Computed values

Mg3SnSTeSe2 (Cm, monoclinic) by MN15 (remark: doubtful: it includes the strain energy of another functional's geometry) -> mixing enthalpy with respect to Cm Mg3SnSSe3 and Cm Mg3SnSTe3 13.09 meV per atom